Calculated properties

RbK2VO4 (Pnma) by r2SCAN -> hole self-trapping energy 0.62 eV, self-trapped hole level depth 1.51 eV
Tl₂Pb₂S₃ (R3̄m) by rev-vdW-DF2 -> average volume per atom 28.3 Å3/atom
Pd₄Sb (C2/m) by r2SCAN -> total magnetic moment per atom 0.00 Bohr magnetons per atom
Fe4GeTe (P-62m) by r2SCAN -> weighted surface energy of the Wulff shape 0.72 J/m^2, fraction of the Wulff shape covered by the predominant {hkl} family 71 %, Wulff shape flatness 1, elongation of the equilibrium morphology 1.76, degree of sphericity of the equilibrium crystal habit 0.87, formation energy ΔE_f for a 5 nm crystallite 0.160 eV/atom
LaYSe₃ (Cmcm) by HSE06 -> calculated electronic band gap 1.18 eV
LiSr3AlSb2Se2 (P2/m) by r2SCANh -> formation enthalpy -1.54 eV/atom
NiPd₃Pt₂(001) surface (P4/mmm) by r2SCAN -> surface energy σ 1.74 J/m^2
NaMg2GaTe4 (I-4) by HSE06 -> calculated direct band gap 2.24 eV, calculated E_g (with SOC) 1.97 eV